Computed values

tetragonal PbSr4Te5 (I4/m, no. 87) by SevenNet-l3i5 (machine-learned potential) -> E_f -1.5 eV/atom
monoclinic AgNaNb6O16 (C2, no. 5) by DFT-PBEsol -> volume 12 Å3/atom